crystal, case, theory, remark, "log10(D [cm²/s]) (q = +2, T = 100 °C)", "log10(D [cm²/s]) (q = +2, T = 200 °C)", "log10(D [cm²/s]) (q = +2, T = 300 °C)", "log10(D [cm²/s]) (q = +2, T = 400 °C)"
O vacancy in low-density a-InGaZnO4 (density 5.24 g/cm³), "168-atom supercell, sample 3", HSE06 (relaxed in HSE06) + transition-state theory with r2SCAN prefactors, a learned potential made the glass; not checked against measurements; corrected for the glass's own relaxation, -23.5, -18.3, -14.9, -12.6